{"compound": "Ca2Pd4Ge3Bi", "space_group": "P-4m2", "method": "r2SCAN", "calculated VBM–CBM gap [eV]": 0.00}
{"compound": "Y2Ru2Al", "space_group": "Immm", "method": "r2SCAN", "mean Bader charge on yttrium atoms [e]": 1.58, "mean Bader charge on ruthenium atoms [e]": -2.16, "mean Bader charge on aluminum atoms [e]": 1.15}